Simulation summary

At the HSE06 level, WMoO6 in No. 160 (under uniaxial strain of -1% in the [0001] direction) shows a ⟨ε⊥⟩ of 0.296 %.

According to r²SCAN, Ba2TaSnO6 in No. 123 (under uniaxial strain of +1.5% in the [110] direction) has a ⟨ε⊥⟩ of -0.419 %.

At the HSE06 level, In2Al2SbAs3 in P-4m2 (+0.75% uniaxial strain along [001]) shows a ⟨ε⊥⟩ of -0.243 %.

At the r²SCAN level, Hf2TiMnAl3 in No. 183 (under uniaxial strain of +2% in the [11-20] direction) (remark: doubtful) shows a ⟨ε⊥⟩ of -0.397 %.

According to r²SCAN, wurtzite beryllium oxide (under uniaxial strain of +1% in the [11-20] direction) has a ⟨ε⊥⟩ of -0.188 %.

At the r²SCAN level, Sr2Ga2Al2TeS7 in No. 8 (under uniaxial strain of +1.2% in the [100] direction) shows a ⟨ε⊥⟩ of -0.242 %.

At the PBEsol level, TiSe (titanium monoselenide) in No. 194 (under uniaxial strain of -0.5% in the [0001] direction) shows a ⟨ε⊥⟩ of 0.182 %.

According to r²SCAN, NiSn in No. 194 (under uniaxial strain of +0.75% in the [0001] direction) has a ⟨ε⊥⟩ of -0.244 %.

At the r²SCAN level, MgScNO in No. 123 (under uniaxial strain of -1.2% in the [001] direction) shows a ⟨ε⊥⟩ of 0.284 %.

According to r²SCAN+D3(BJ), NbMoS3Se in No. 156 (under uniaxial strain of -0.75% in the [11-20] direction) has a ⟨ε⊥⟩ of 0.148 %.

According to r²SCAN, Sn2Ge5Si in No. 156 (under uniaxial strain of -3% in the [0001] direction) has a ⟨ε⊥⟩ of 0.601 %.

According to r²SCAN, Hg3Zn2Te5 in No. 119 (under uniaxial strain of +1.2% in the [001] direction) has a ⟨ε⊥⟩ of -0.462 %.